Calculated properties

formula  space group  system  method  result
HgZn31O16Se16  C2  (210) surface  r2SCAN  γ_surf 0.53 J/m2
V₂Ti₃N₃  I4/mmm, #139  -  r2SCAN  modulus of rigidity 162 GPa; Young's modulus E 403 GPa
rock-salt ZrN  Fm-3m  neutral N vacancy  r²SCAN with the RPA's correction  V_N formation energy (RPA-corrected) 3.55 eV
Zr₃SiO₈  I4̄2m, #121  -  r2SCAN  net magnetic moment μ 0.00 μ_B/atom
Ni₃CoSi₄  Pm, #6  (111) surface, without spin polarization  r2SCAN  γ_surf 1.99 J/m2
ZnPdTi₄  P4/mmm, #123  (102) surface  r2SCAN  γ_surf 2.08 J/m2
V₄Zn₂O₉  P1̄, #2  (112) surface  r²SCAN+U+rVV10  γ_surf 1.44 J/m2
Ni₂ZrSi₂  I4/mmm, #139  -  r2SCAN  average vacancy-set energy 1.80 eV
monoclinic arsenic(III) selenide  P2₁/c, #14  -  an optimally tuned hybrid (PBE-based, with a spin-orbit correction)  offset of the lowest direct gap above the band gap, calculated with the optimally tuned hybrid 0.25 eV
PdCoZr₄  I422, #97  (332) surface  r2SCAN  work function φ 3.83 eV
Co₃Sc₂Si₅  C2/c, #15  (001) surface  the study of adsorption in BEEF-vdW (on RPBE's structures)  BEEF-vdW error estimate for E_ads(O) 0.24 eV; BEEF-vdW error estimate for E_ads(N) 0.30 eV; BEEF-vdW error estimate for the adsorption energy of nitrogen relative to that of oxygen 0.22 eV
InZnPt₆  Fm3̄m, #225  (211) surface  r2SCAN  γ_surf 1.67 J/m2
AlB2-type Ga₂Ca  P6/mmm, #191  (0001) surface  the study of adsorption in BEEF-vdW (on RPBE's structures)  BEEF-vdW error estimate for E_ads(H) 0.19 eV
Ga₂Ag₄Ba  Cmmm, #65  (041) surface  r2SCAN  γ_surf 0.74 J/m2
Hf5Ge3  P63/mcm  (0001) surface, another cut  PBEsol  γ_surf 2.01 J/m2
LiSnSbSe3  P3m1  (10-12) surface  r²SCAN+rVV10  γ_surf 0.30 J/m2